We ran PBEsol on HSE06 geometries on a substitutional lanthanum impurity at the zirconium site adjacent to a substitutional chlorine impurity at the oxygen site (La_Zr–Cl_O) in monoclinic zirconia (charge +1, spin 1/2, on the O site with 3 Zr at a mean 2.09 Å, about C1 symmetry, nucleus: Zr with 6 O at 2.04 to 2.23 Å and 1 Cl at 2.60 Å, 4.94 Å from the atom with the most spin) (remark: this charge is never the stable one; the isotropic part lacks core polarization) and found that its Zr-91 spin-dipolar hyperfine constant A_dip (A∥ = A_iso + 2A_dip) is -3.66 MHz.